Computed values

polar orthorhombic (Pca21) Hf0.75Zr0.25O2 with Ge on 6.25% of the cation sites, stress-free, one quasi-random Hf23Zr7Ge2O64 cell, single domain, axis 1 the long one and 3 along the polarization as counted from fluorite / r2SCAN+rVV10 / frozen-ion piezoelectric stress coefficient e33 0.57 C m⁻² / e33^int -2.34 C m⁻² / clamped-ion elastic modulus C33 454 GPa